First-principles data

fully passivated Si(100)-2×1 with one NH₂ on each dimer atom along one side of the row and one H on each along the other, band of the scissor of NH2 bonded to Si (4 modes per cell) at the reacting site before the step N-H* + MoO2Cl2 → N-MoO2Cl* + HCl, cell area 1.2 nm² / r2SCAN+rVV10 (remark: not checked against measurements; this method's intensities are noisy on Si and Ge, and weak ones by twofold or more) / IR intensity per cell with the field normal to the surface 41 km/mol